Within a learned potential, Reuss's bound at 300 K, on a structure that the potential relaxed and DFT didn't, CsLa<sub>2</sub>CuSe<sub>4</sub> (Cmcm, no. 63) is found to have a bulk modulus in the Reuss approximation at 300 K computed with a machine-learned force field of 43.9 GPa.
AlBO<sub>3</sub> (R-3c, no. 167) was studied in an independent-particle absorption spectrum (r2SCAN, shifted to HSE06's gap), where its polarization anisotropy of the absorption onset equals 0.67 eV, its abs. coeff. (589 nm) equals 0.00 per μm, its optical birefringence at 589 nm equals 0.023 and its computed offset of the absorption edge above E<sub>g</sub> equals 0.05 eV.